DFT results

tetragonal BaTiO3 [P4mm], interstitial H | r²SCAN (remark: the perfect host is probably unstable at 0 K) | H–O nearest-neighbour bond length for charge +1 0.97 Å
tungstia [P21/c, #14], H_i center | r²SCAN | H–O nearest-neighbour bond length for charge +1 1.00 Å